First-principles data

Formula	Space group	Case	observed	Method	Remark	Result
In5GaTe5Se	-	sheet	-	PBEsol	-	E_mix (reference: In₅GaSe₆ and In₅GaTe₆ sheets of the same type) 11.99 meV atom⁻¹
Ag₂Pt₃(001) surface	C2/m	9.0 Å thick layer	-	PBEsol	-	average DOS within approximately ±0.2 eV of the Fermi level 0.869 states/eV per atom
PtSi₂Ti(100) surface	Pmn2₁	3.6 Å thick layer	-	PBE	-	γ_surf 1.42 J m⁻²
A15 Nb₃Sb	-	-	-	SevenNet-0 (machine-learned potential)	-	G_VRH 71.12 GPa; modulus of elasticity (Hill average) 189.0 GPa; elastic stiffness c11 297.3 GPa; elastic stiffness c12 127.5 GPa; elastic stiffness c44 63.15 GPa; Poisson's ratio (Hill) 0.329
rhombohedral LaAlO3	R-3c	N substituting for O, 8.33% N	-	LDA	-	length of lattice vector a 5.311 Å; lattice parameter c 13.05 Å; mean dopant-site bond length (CN = 2) 1.919 Å; ΔV/V (per-atom volumes) 0.728 %
FeO₃Si(001) surface	C2/c	5.0 Å thick layer	-	r2SCAN+rVV10	-	maximum local spin moment 3.507 μB
Al₆Mg₁₇Tl₆	C2	neutral vacant magnesium site (site 7 of 9), 29-atom host supercell, chemical potentials taken from the elemental phases	-	LDA	-	E_f 0.25 eV
ISbSe	Pnma	arsenic substitutional on selenium, 1 in every 8 substituted	-	PET-OMat-S+D3(BJ) (machine-learned potential)	-	substitution energy 1.06 eV
MgPb(100) surface	C2/m	11.0 Å thick layer	-	PBEsol	doubtful	average DOS within approximately ±0.2 eV of the Fermi level 0.465 states/eV per atom
GeBiSbSe4	R3m	sheet, 1 layer	-	rev-vdW-DF2	doubtful	conduction band minimum below the vacuum level 5.86 eV
AsO₁₄Sb₃Si₂	P3	-	-	SCAN	doubtful	direction-averaged hole mass mh (harmonic mean) 3.882 mₑ
TiCr2Si6	C222	(001) surface, 19.0 Å film	-	PBE	doubtful	E_vac − EF 4.44 eV
HgMg₃O₆Zn₂	C2	-	-	PBE0+D4	-	calculated band gap 3.18 eV
BiPd(11-20) surface	P6₃/mmc	8.5 Å thick layer	-	PBE	doubtful	average DOS within approximately ±0.2 eV of the Fermi level 0.579 states/eV per atom
Sb₂SeTe	P3m1	chlorine substitutional on tellurium (site 2 of 3), 1 in every 9 substituted	-	PBE+D3(BJ)	-	length of lattice vector a 4.198 Å; lattice parameter c 22.59 Å; mean dopant-site bond length (CN = 3) 2.944 Å; ΔV/V (per-atom volumes) 0.029 %
orthorhombic tridymite (O₂Si)	C222₁	(110) surface, 8.8 Å thick layer	O2Si (amorphous): ionisation energy = 9.4 eV	HSE06@PBE	-	valence band maximum below the vacuum level 8.49 eV
CsCl-type CoTi	-	-	-	PBEsol	-	average DOS within approximately ±0.2 eV of the Fermi level 0.992 states/eV per atom; mean Fermi velocity ⟨vF⟩ 3.214 10⁵ m/s; spin polarization near EF 29.70 %; maximum local spin moment 0.905 μB
S₄SnZr	Imma	-	-	TPSS	doubtful: it includes the strain energy of another functional's geometry	ΔHf -0.92 eV/atom
As₃Ga₂In(010) surface	Cmc2₁	3.5 Å thick layer	-	HSE06@PBE	-	valence band maximum below the vacuum level 5.62 eV
SSeW	R3m	2D sheet, 2-layer stack	-	vdW-DF-cx	doubtful	conduction band minimum below the vacuum level 3.44 eV
AlN₂Zr(10-10) surface	P-3m1	7.8 Å thick layer	-	BLYP	-	E_vac − EF 3.58 eV
rhombohedral S₂W	-	2D sheet, 5-layer stack	-	PBE+D3(BJ)	-	⟨dNN⟩ 2.408 Å; out-of-plane distance between the outermost atoms 27.36 Å; mean interlayer spacing ⟨d⟩ 6.052 Å
rhombohedral Al₄C₃(11-20) surface	-	8.3 Å thick layer	-	HSE06+D3(BJ)	-	valence band maximum below the vacuum level 5.22 eV
RbSbF6	R-3	(11-20) surface, 3.9 Å film	-	r2SCAN+D3(BJ)-ATM	-	conduction band minimum below the vacuum level 3.32 eV
antiperovskite ClLi₃O	-	neutral vacant chlorine site, 40 atoms/cell	-	LDA (VWN)	-	total spin moment ms of the cell 1 μB; maximum local spin moment 0.012 μB
Ba2AgSb	Fm-3m	(110) surface, 11.6 Å film	-	PBE0@PBE	-	calculated lowest direct band-gap energy E_dir 1.257 eV
HfS₈TiZr₂	-	2D sheet	-	HSE06	-	valence band maximum below the vacuum level 6.86 eV
GaInN₂(010) surface	Cm	8.4 Å thick layer	-	SCAN	-	valence band maximum below the vacuum level 5.69 eV
Mg2AsCl	R3m	(11-20) surface, 10.9 Å film	-	HSE06	-	calculated band gap 1.44 eV
scheelite GeHfO₄	-	antimony substitutional on germanium, 1 in every 4 substituted	-	PBE	-	length of lattice vector a 4.979 Å; lattice parameter c 10.61 Å; mean dopant-site bond length (CN = 4) 2.023 Å; ΔV/V (per-atom volumes) 3.904 %
Ag3Pd	Pm-3m	(111) surface, 7.1 Å film	-	PBE	-	⟨dNN⟩ 2.856 Å; height difference between the highest and lowest nuclei in the film 4.724 Å; minimum interatomic distance 2.821 Å
C₂GeSi₂Sn(11-20) surface	P3m1	5.3 Å thick layer	-	PBE	doubtful: the gap is so narrow that the bands may be crossed or inverted	calculated lowest direct band-gap energy E_dir 0.099 eV